First-principles data

At the r²SCAN+rVV10 level, an unsupported (0001) nanosheet of 10 cation layers taken from the wurtzite polymorph of ZnO (P6_3mc) (2×2 cell, with 1 × (O²⁻ added on the positive face and O²⁻ taken off on the negative face) per 36 Å² cell) (remark: not checked against measurements; the relaxation didn't fully converge) shows a bulk-normalized polar displacement at the slab center (component along the bulk polarization) of 102 %, an in-plane polar displacement of cations relative to anions at the film centre (magnitude) of 0.001 Å and a polar shift of the cation sublattice against the anion sublattice at the slab center, toward the positive face of 0.636 Å.